pyridine adsorbed on bare TiN(100), molecularly adsorbed at 0.86 per nm² by r²SCAN+rVV10 → minimum C-Ti distance between adsorbate C and surface Ti 2.26 Å, minimum N-Ti distance between adsorbate N and surface Ti 2.07 Å, largest change in C-C bond length on adsorption 0.089 Å, largest Δd(C-N) on adsorption 0.073 Å, largest Δd(C-H) on adsorption 0.010 Å
adsorbed C<sub>2</sub>H<sub>5</sub> on Si/Ti-terminated Ti<sub>5</sub>Si<sub>3</sub>(0001) by rev-vdW-DF2 (remark: the program warned about an electronic state) → nearest surface Ti distance from adsorbate C 2.33 Å, nearest surface Ti distance from adsorbate H 2.01 Å, d<sub>max</sub>(C-H) within the adsorbate 1.14 Å, adsorbate C–C bond length 1.54 Å